DFT-r2SCAN predicts that nitrogen at an interstitial site in CrB-type ZrSi has a binding energy of one added N atom of -0.37 eV, a volume that one added N atom takes up of 8.4 Å³ and a change of the cell's net moment with one N atom added of 0.00 μB.